First-principles data

r²SCAN+rVV10 run on La4B2N5 (space group #12) finished: magnetic moment = 0.00 μB/atom